tetragonal ZnNa2 (space group I4/mcm, no. 140) by DFT-PBE => mean atomic volume 27 Å³ per atom
orthorhombic TaBiSr2O6 (space group Amm2, no. 38) by DFT-r2SCAN => calculated E_g 1.5 eV
rhombohedral Ag2ClBr (space group R-3m, no. 166), biaxial ε_∥ = +3%, (0001) plane by revPBE+D3(BJ) => energy difference ΔE with respect to the unstrained lattice 2.786 meV per atom, average in-plane stress (σ_xx + σ_yy)/2 (tensile > 0) 0.680 GPa
PtSSe, sheet, +1% biaxial strain in its plane by DFT-PBEsol (remark: doubtful) => electron affinity χ 4.9 eV
MgCd2 (space group C2/m), +2% biaxial strain in the (001) plane, other dimensions held by DFT-PBEsol => average nearest-neighbour interatomic distance 3.048 Å, shortest Cd–X distance (X in the first shell) 3.038 Å, distance from Cd to its farthest first-shell neighbor 3.180 Å
trigonal Al4TeSe2S (space group P3m1, no. 156), -1.6% [1-100] uniaxial strain by HSE06@PBE => calculated E_g 0.9 eV
tetragonal ZrSnBa2O6 (space group P4/mmm, no. 123) by rigid-ion Morse (force field) => bulk elastic modulus 167 GPa
orthorhombic SnTiSrBaO6 (space group Pmmm, no. 47), at a pressure of 2.5 GPa by GLLB-SC (remark: doubtful) => directionally averaged hole effective mass (harmonic mean) 1.413 mₑ
HfZrSn2Se8, sheet by DFT (LDA) => electron affinity χ 5.5 eV
monoclinic Pt3PdGe2Si2 (space group Pm, no. 6), biaxial ε_∥ = -2.4%, (001) plane by MACE-MPA-0 (machine-learned potential) => energy difference ΔE with respect to the unstrained lattice 11.91 meV per atom, average in-plane stress (σ_xx + σ_yy)/2 (tensile > 0) -5.107 GPa
hexagonal ZnSe (zinc selenide) (space group P63mc, no. 186), at the lattice parameters of ZnS by PBE0@PBE => calculated E_g 3.7 eV; vs expt.: unstrained ZnSe (wurtzite, P63mc): band gap = 2.79 eV (0 K)
hexagonal Rh6EuGe4 (space group P-6m2, no. 187) by PBE+U => a 7.243 Å, length of lattice vector c 3.888 Å